Simulation summary

Task: estimate the CCSD(T) at the basis limit result for SiH2 insertion into H3C-GeH3.
Answer: ΔE‡_ins 58.55 kJ mol⁻¹, reaction energy ΔE -250.65 kJ mol⁻¹ and singlet–triplet gap of the inserting species 92.14 kJ mol⁻¹

Task: estimate the HSE06 (VASP, on a learned potential's structure, mesh: 4) result for Li migration along O-Si⁴⁺-O at the Si(001)/SiO2 interface under -1.5% strain (model B, around site 28, Si-O-Si angles 153° and 134°).
Answer: E_f (relative to the atom in c-Si) -0.72 eV